HISS predicts that a Ge dangling bond (backed by two O and one Ge) with added Cl near the interface of GeO2 on Ge(001) (model 2) (1.2 Å deep in a-GeO2, measured from interface 1) (remark: one site in one model; shallow levels aren't counted; a lower structure may be missing) has a stable charge state throughout the Ge band gap of 0.00 e.